DFT results

[r2SCAN+D3(BJ)-ATM] tetragonal RbKAgNbO4 (#82): me* = 0.65 mₑ